Computed values

Calculations on CsHF [C2/m] (ε_[100] = +0.75%, uniaxial) with GGA-PBEsol yield a longest H bond length in the first coordination shell of 0.773 angstrom and a mean lateral strain ε_lat of -0.137 %.